DFT results

| crystal | symmetry | method | result |
|---|---|---|---|
| Cr2IrRh5 | #38 | r2SCAN+SOC | magnetic anisotropy ΔE 0.78 meV per magnetic atom |
| Au5Mn2Pd5 | #12 | r2SCAN+SOC | magnetic anisotropy ΔE 0.099 meV per magnetic atom; anisotropy field 0.73 T |
| Fe6PtRh | #123 | r2SCAN+SOC | magnetic anisotropy ΔE -0.24 meV per magnetic atom |
| AlFeIrV | #216 | r2SCAN+SOC | magnetic anisotropy ΔE -1.0 meV per magnetic atom |
| Bi2VZr6 | #189 | r2SCAN+SOC | magnetic anisotropy ΔE -0.18 meV per magnetic atom |
| CsCrVCl6 | P312 | r2SCAN+SOC | magnetic anisotropy ΔE -0.018 meV per magnetic atom |
| Ti5VMn6 | Immm | r2SCAN+SOC | magnetic anisotropy ΔE 0.0046 meV per magnetic atom |
| Au3MnZn2 | #123 | r2SCAN+SOC | magnetic anisotropy ΔE -1.3 meV per magnetic atom |
| MnO6RuSn | #102 | r2SCAN+SOC | magnetic anisotropy ΔE 1.1 meV per magnetic atom |
| Ba5O10Ru2 | #194 | r2SCAN+SOC | magnetic anisotropy ΔE -0.20 meV per magnetic atom |
| Mg2O6TaV | #146 | r2SCAN+SOC | magnetic anisotropy ΔE 0.029 meV per magnetic atom |
| FeO8P2Tl | #12 | r2SCAN+SOC | magnetic anisotropy ΔE 0.14 meV per magnetic atom |
| MnNi2Pd8 | #12 | r2SCAN+SOC | magnetic anisotropy ΔE 0.074 meV per magnetic atom; anisotropy field 0.88 T |
| RuTe6Ti3 | #148 | r2SCAN+SOC | magnetic anisotropy ΔE -0.24 meV per magnetic atom |
| CuGaPd14 | #38 | r2SCAN+SOC | magnetic anisotropy ΔE 0.024 meV per magnetic atom |
| FeRuSi2Y | #119 | r2SCAN+SOC | magnetic anisotropy ΔE 0.18 meV per magnetic atom |